Q: What does DFT-r2SCAN give for Sc₂Ge₂Te₇ in C2/m?
A: The E_form is -0.46 eV atom⁻¹.